Calculated properties

Compound  Space group  System  Theory  Calculated band gap [eV]
Mg1 Te2 Zn1  P-4m2  biaxially strained by +2.4% in the (110) plane  DFT (LDA)  1.11